* Cu substituting for In near the a-HfO2/a-In3GaZn2O8 interface, site in the amorphous In3GaZn2O8 film, 0.6 Å off interface 2, CN = 6 (O): r2SCAN (remark: one site in one model; the glass itself may hold the carrier; includes a wider rearrangement of the stack; involves a charge at which the stack's own anions bond to each other; a broken-symmetry spin state) transition level above valence band of amorphous In3GaZn2O8 (+2/+1) 0.38 eV
* O_i near the a-Al2O3/a-In3GaZn2O8 interface, a-In3GaZn2O8, 2.4 Å from interface 1, neighbours 2 Ga + 1 O at q = +2, 2 Ga + 1 Zn at q = -2: HSE06 (remark: one site in one model; a metastable level; the glass itself may hold the carrier; the defect moves or rebonds away from this site; its depth differs with its charge; this method missed its lab check) transition level above valence band of amorphous In3GaZn2O8 (0/-1) 2.25 eV, transition level below conduction band of amorphous In3GaZn2O8 (0/-1) 0.02 eV, transition level above valence band of amorphous Al2O3 (0/-1) 2.09 eV, transition level below conduction band of amorphous Al2O3 (0/-1) 3.35 eV